Task: estimate the PBE+D3(BJ) result for NbMo2WS8 (Imm2).
Answer: formation enthalpy -1.03 eV/atom

Q: What does PBEsol+D3(BJ) give for trigonal CdZn5S4Se2 (P3m1, No. 156) (remark: doubtful: it includes the strain energy of another functional's geometry)?
A: The formation enthalpy is -0.71 eV/atom.

Q: What does r2SCAN give for hexagonal HfZr3 (P-6m2, No. 187)?
A: The formation enthalpy is 0.00 eV/atom.

Q: What does PBEsol give for tetragonal SrCdF4 (P4/mmm, No. 123)?
A: The formation enthalpy is -3.02 eV/atom.

Task: estimate the TPSS result for NbRh (Pmma) (remark: doubtful: it includes the strain energy of another functional's geometry).
Answer: formation enthalpy -0.36 eV/atom

Q: What does r2SCAN give for tetragonal RuCoPt2Si8 (P4mm, No. 99) (remark: doubtful: it includes the strain energy of another functional's geometry)?
A: The formation enthalpy is -0.40 eV/atom.

Task: estimate the PET-MAD-S 1.6 (machine-learned potential) result for orthorhombic Pb4SSeTe2 (Pmm2, No. 25).
Answer: formation enthalpy -0.58 eV/atom

Task: estimate the PBEsol result for Ag2TaNbO6 (P4/m).
Answer: formation enthalpy -1.98 eV/atom

Task: estimate the PBE result for cubic Au3Mg (Pm-3m, No. 221).
Answer: formation enthalpy -0.40 eV/atom

Experimentally, ZnS (F-43m) has a formation enthalpy of -203 kJ/mol (β).
Task: estimate the PET-OMat-S+D3(BJ) (machine-learned potential) result for zincblende ZnS.
Answer: formation enthalpy -0.88 eV/atom

Q: What does r2SCAN give for Pb2TiZrO6 (Pmm2) (remark: doubtful: it includes the strain energy of another functional's geometry)?
A: The formation enthalpy is -2.66 eV/atom.

Q: What does PBEsol give for tetragonal AuLi3 (P4/mmm, No. 123)?
A: The formation enthalpy is 0.02 eV/atom.

Q: What does SCAN give for trigonal Cd3SnS2Se2 (P3m1, No. 156) (remark: doubtful: it includes the strain energy of another functional's geometry)?
A: The formation enthalpy is -0.58 eV/atom.

Q: What does r2SCAN give for tetragonal Fe2SeTe (P4mm, No. 99) (remark: doubtful: it includes the strain energy of another functional's geometry)?
A: The formation enthalpy is -0.12 eV/atom.

Q: What does PBEsol give for trigonal TaMoSe3S (P3m1, No. 156) (remark: doubtful: it includes the strain energy of another functional's geometry)?
A: The formation enthalpy is -0.79 eV/atom.

Task: estimate the PBE result for trigonal TaNbN2 (P3m1, No. 156).
Answer: formation enthalpy -0.76 eV/atom